Task: estimate the PBEsol result for rhombohedral Ni3C (biaxially strained by +2.4% in the (0001) plane).
Answer: average DOS within approximately ±0.2 eV of the Fermi level 0.642 states/eV per atom, strain energy 9.421 meV atom⁻¹ and ⟨σ∥⟩ (tension positive) 6.441 GPa

Task: estimate the optB88-vdW result for WTiSi3C5 in P3m1.
Answer: calculated band gap 0.00 eV

Q: What does optB86b-vdW give for Mn2SiSe4 in Cmmm, #65?
A: The calculated band gap is 0.00 eV.

Q: What does r2SCAN+SOC give for Ti6HfAl in P-6m2, #187 ((0001) plane strained biaxially by +1%, remaining dimensions unchanged)?
A: The calculated band gap is 0.00 eV.

Q: What does PET-OMAD-S+D3(BJ) (machine-learned potential) give for Ba2HfSe4 in I4/mmm, #139 (biaxially strained by +0.5% in the (001) plane) (remark: without LO-TO splitting)?
A: The highest phonon wavenumber at q = 0 (without LO–TO splitting) is 252 cm^-1.

Q: What does CHGNet 0.3.0 (machine-learned potential) give for Cd3HgSb4As4 in R3m, #160 (biaxially strained by +3% in the (0001) plane) (remark: doubtful: it relaxed to a cell whose proportions differ from the given one's by over 8%; without LO-TO splitting)?
A: The highest phonon wavenumber at q = 0 (without LO–TO splitting) is 139 cm^-1.

Q: What does r2SCAN50 give for HP1-SiS2?
A: The calculated band gap is 6.86 eV.

Q: What does PBEsol+D3 give for In2SnS in I-42d, #122 (uniaxial strain ε = +2.25% along [110])?
A: The strain energy is 1.903 meV atom⁻¹ and the uniaxial stress (+ tensile, − compressive) is 1.039 GPa.

Task: estimate the PBEsol result for zinc-blende GaSb in F-43m (+1.2% biaxial strain in the (111) plane).
Answer: strain energy 2.115 meV atom⁻¹ and ⟨σ∥⟩ (tension positive) 1.298 GPa

Q: What does r²SCAN give for Cs2Ag2Cd2Te3Se in C2, #5?
A: The volume per atom is 33.2 A^3/atom.

Task: estimate the rev-vdW-DF2 result for RePt8 in I4/mmm, #139.
Answer: average DOS within approximately ±0.2 eV of the Fermi level 1.294 states/eV per atom

Q: What does LDA give for Rb2CaMgF6 in Fm-3m, #225 (at 4.5 GPa)?
A: The volume per atom is 13.6 A^3/atom.

Q: What does PBEsol give for Cs2CdGeS4 in I-4?
A: The formation energy is -0.88 eV/atom.

Task: estimate the PBEsol result for ScMn2Si2 in I4/mmm, #139.
Answer: theoretical density 4.964 g/cc, ⟨dNN⟩ 2.426 Å, length of lattice vector a 3.727 Å, c-axis lattice parameter 10.16 Å and mean distance d_avg of the 16 nearest atoms from the Sc site 3.018 Å

Q: What does LDA give for TiAgAu in I4mm, #107?
A: The magnetic moment is 0.09 μB per atom.

Task: estimate the SevenNet-l3i5 (machine-learned potential) result for Cd4Zn2Se3STe2 in C2, #5.
Answer: minimum optical phonon frequency ω_min at the Γ point (imaginary modes negative) 34.30 cm^-1

Task: estimate the PBEsol result for MgCd5S4Se2 in Cm.
Answer: formation energy -0.73 eV/atom

Q: What does WC give for ScAl3N4 in Amm2 (-1.6% uniaxial strain along [010])?
A: The calculated band gap is 2.76 eV.

Task: estimate the PBEsol result for Pb2CdS3 in Immm (+3% biaxial strain in the (001) plane) (remark: doubtful).
Answer: average ε∞ 14.19 and static refractive index n(0) averaged over directions 3.767

Task: estimate the r2SCAN+D3(BJ)-ATM result for CsIrTe2 in R-3m, #166 (remark: without LO-TO splitting).
Answer: highest phonon wavenumber at q = 0 (without LO–TO splitting) 175 cm^-1

Q: What does SevenNet-0 (machine-learned potential) give for Na3Au2I in P4/mmm, #123?
A: The C44 is 5.88 GPa, the isotropic Poisson ratio (VRH) is 0.325, the isotropic aggregate VP is 2.387 km/s, the polycrystalline shear wave velocity is 1.214 km/s and the Debye temperature from elastic constants is 135.6 K.

Q: What does r²SCAN give for AgAlSiTeSe3 in P1, #1?
A: The mean separation ⟨d⟩ between selenium and its 3 closest neighbors is 2.466 Å.

Q: What does r2SCAN+rVV10 give for PtPbS2Se in C2/m, #12?
A: The volume per atom is 25.0 A^3/atom.

Task: estimate the r²SCAN result for In7N3As3Sb in Imm2, #44 (uniaxial strain ε = -0.8% along [001]).
Answer: first-shell N bond distance (max.) 2.282 Å and average lateral strain 0.292 %